Formula & Symmetry & Case & Theory & Remark & Result \\
\hline
bare W(110) surface & - & reaction HfCp(NMe2)3 → C11H22HfN3* + H* (by C-H scission; HfCp(NMe2)3 = (cyclopentadienyl)tris(dimethylamido)hafnium) at a full inhibitor layer of CF3COOH (bound by CF3COOH → C2OF3* + O* + ½ H2; 3.4 per nm²), less one molecule per cell,, cell footprint 1.48 nm² & rev-vdW-DF2//r²SCAN+rVV10 & not checked against measurements & ΔE$_{TS}$ (vs. separated reactants) -1.25 eV; activation barrier from the adsorbed state -0.03 eV; E$_{TS}$(inhibited) − E$_{TS}$(uninhibited), each at its best site 1.42 eV \\
alpha-Al2O3 & R-3c & Ge on Al's site, charge +1, no free-carrier scattering, 1e20 defects/cm³, 300 K, relaxation-time approximation & r²SCAN + T-matrix and Boltzmann transport & this method missed its lab check on dopants that give free carriers; the defect's scattering is probably a little low & phonon frequency f_50 at 50% of the accumulated κ$_{ph}$ 4.5 THz; mean free path below which phonons carry 50% of the heat 51 nm \\
titanium–hafnium neutral-atom pair in isolation & - & lowest state found, referenced to the free atoms & scalar-relativistic LDA & not checked against measurements & two-body interaction energy at 0.7 Å separation 613.9 eV; two-body interaction energy at 0.8 Å separation 354.2 eV; two-body interaction energy at 0.9 Å separation 207.1 eV \\
reaction Ni(CH$_2$CHCH$_2$)$_2$(g) + Si$_2$H$_6$(g) → Ni(CH$_2$CHCH$_2$)(SiH$_3$)(g) + SiH$_3$CH$_2$CHCH$_2$(g) & - & - & r²SCAN-D4//ωB97X-D3(BJ) & not checked against measurements; the saddle lies below the separated products & 298 K activation enthalpy for the singlet channel measured from the separated-reactant asymptote 1.4 kJ mol⁻¹ \\
gas-phase dissociation SnH2(thf)⁺ (in loosely held pieces) → SnH2⁺ (as loosely held pieces) + THF & - & thf: tetrahydrofuran & ωB97M-V//ωB97X-D3(BJ) & not checked against measurements & ΔE of dissociation at 0 K 1.74 eV \\
GaInO$_4$Zn & R3m & tantalum substitutional on zinc, ordered structure, charge state +3, phonon-carrier scattering neglected, defect concentration 1×10²⁰ cm⁻³, directionally averaged & PBEsol (partly with r²SCAN force constants) + T-matrix and Boltzmann transport & the same calculation in r2SCAN missed its lab check on dopants that give free carriers; the defect's scattering is probably a little low; the real, disordered material conducts heat much less well & phonon thermal conductivity at 200 K 24.0 W m⁻¹ K⁻¹; phonon thermal conductivity at 400 K 12.0 W m⁻¹ K⁻¹; phonon thermal conductivity at 600 K 8.10 W m⁻¹ K⁻¹ \\
4H-SiC (P63mc) with Al on 2.08% of the Si sites (1.0×10²¹ cm⁻³) & - & periodic array of neutral dopants, site beside 4 C (hexagonal), at the undoped r2SCAN lattice, site symmetry 3m, no spin-orbit coupling & HSE06 on r²SCAN geometries & this method missed its lab check; another form is close in energy, and other methods may prefer it & optical effective mass along c of the undoped host in the rigid-band approximation at the same hole concentration 0.959 m_0; Drude optical mass transverse to c for the rigid valence bands of the undoped host with the same number of holes 1.08 m_0 \\
alpha-quartz SiO2 & P3221 & Sn on Si's site next to interstitial O, charge 0, C1 symmetry, local vibrational mode: the only one, in a phonon gap & DFT-r2SCAN & its lab check passed, but had no case like this & harmonic ¹⁶O → ¹⁸O isotope shift for the defect O atom -11.1 cm-1; isotopic shift in harmonic frequency on substituting ¹⁸O for ¹⁶O at a site 1.51 Å from the defect's O -27.2 cm-1 \\